Simulation summary

orthorhombic MgNiIn in Pnma, No. 62, (100)-oriented surface, 12.8 Å thick film
functional: DFT-r2SCAN
DOS within ~0.2 eV of E_F: 0.593 states/eV per atom

tetragonal TaRuCo2 in I4/mmm, No. 139, (100)-oriented surface, 5.5 Å thick film
functional: HISS
DOS within ~0.2 eV of E_F: 0.689 states/eV per atom

InSb, (110) film, about 8 Å thick, with P for the outermost Sb
functional: DFT-r2SCAN
DOS within ~0.2 eV of E_F: 1.050 states/eV per atom

ZrAuIn, film, in (10-10) orientation,, slab thickness of about 12 Å, indexed in the ordered cell, Au atoms nearest the surface replaced with Ag
functional: rMS-RPBEl
DOS within ~0.2 eV of E_F: 0.770 states/eV per atom

tetragonal SrPdSi3 in I4mm, No. 107
functional: optPBE-vdW
DOS within ~0.2 eV of E_F: 0.335 states/eV per atom

orthorhombic BaBi5 in Immm, No. 71, (100)-oriented surface, 10.1 Å thick film
functional: WC
remark: doubtful
DOS within ~0.2 eV of E_F: 0.518 states/eV per atom

Sc4ZrRh in C2/m, (110) surface, 9.4 Å film
functional: DFT-r2SCAN
DOS within ~0.2 eV of E_F: 1.134 states/eV per atom

MnP-type PtGe in Pnma, (110) surface, 6.2 Å film
functional: DFT-HSE06
DOS within ~0.2 eV of E_F: 0.293 states/eV per atom

cubic Li2CdSb in Fm-3m, No. 225, (110)-oriented surface, 9.5 Å thick film
functional: DFT-PBEsol
DOS within ~0.2 eV of E_F: 0.353 states/eV per atom

Ti3Mo2Zn in P4/mmm, (101) surface, 9.0 Å film
functional: DFT-HSE06
remark: doubtful: the average over energy may be far from the value at the Fermi level itself, and can even change the other way
DOS within ~0.2 eV of E_F: 0.729 states/eV per atom

Nb3Cr in Fm-3m, (110) surface, 4.5 Å film
functional: DFT-HSE06
DOS within ~0.2 eV of E_F: 1.046 states/eV per atom

hexagonal MgGa in P-6m2, No. 187, (11-20)-oriented surface, 7.9 Å thick film
functional: r2SCAN+SOC
DOS within ~0.2 eV of E_F: 0.372 states/eV per atom

δ-Al3Ni2
functional: DFT-PBEsol
DOS within ~0.2 eV of E_F: 0.263 states/eV per atom

trigonal TaWN2 in P3m1, No. 156, (11-20)-oriented surface, 6.0 Å thick film
functional: DFT-r2SCAN
remark: doubtful: the cells may differ in a second way, such as a distortion that only some of them made, so their differences needn't come from the stated change
DOS within ~0.2 eV of E_F: 0.377 states/eV per atom

tetragonal Ti5MnRh4 in P4/mmm, No. 123, (110)-oriented surface, 4.2 Å thick film
functional: DFT-HSE06
remark: doubtful
DOS within ~0.2 eV of E_F: 0.542 states/eV per atom

Co2PtNi4 in Imm2, (010) surface, 5.2 Å film
functional: AM05
DOS within ~0.2 eV of E_F: 1.447 states/eV per atom
spin polarization near the Fermi level: -71.71 %
maximum spin magnetic moment on a single atom: 1.907 Bohr magnetons

orthorhombic TaNiGe in Pnma, No. 62, (010)-oriented surface, 3.7 Å thick film
functional: DFT-r2SCAN
DOS within ~0.2 eV of E_F: 0.842 states/eV per atom

monoclinic SrCaAg in C2/m, No. 12, (001)-oriented surface, 14.5 Å thick film
functional: r2SCAN+D3(BJ)
DOS within ~0.2 eV of E_F: 0.807 states/eV per atom

tetragonal Zr6PtPd in I4/mmm, No. 139, (100)-oriented surface, 11.7 Å thick film
functional: DFT-r2SCAN
DOS within ~0.2 eV of E_F: 0.898 states/eV per atom

tetragonal SrPdAl3 in I4mm, No. 107, (100)-oriented surface, 6.5 Å thick film
functional: HSEsol
remark: doubtful
DOS within ~0.2 eV of E_F: 0.375 states/eV per atom

ScVB4, film, in (11-20) orientation,, thickness of about 8 Å, with substitution of the outermost Sc by Ti
functional: DFT-r2SCAN
DOS within ~0.2 eV of E_F: 0.471 states/eV per atom

Fe10Si, (100) film, about 10 Å thick, with Ni for the outermost Fe
functional: optPBE-vdW
DOS within ~0.2 eV of E_F: 1.042 states/eV per atom
spin polarization near the Fermi level: -26.04 %
maximum spin magnetic moment on a single atom: 2.718 Bohr magnetons

hexagonal SrAuAs in P-6m2, No. 187
functional: r2SCAN+rVV10
DOS within ~0.2 eV of E_F: 0.205 states/eV per atom
average Fermi velocity: 3.820 10⁵ m/s

Ta4CS5 in C2/m, (100) surface, 7.3 Å film
functional: DFT-r2SCAN
DOS within ~0.2 eV of E_F: 0.279 states/eV per atom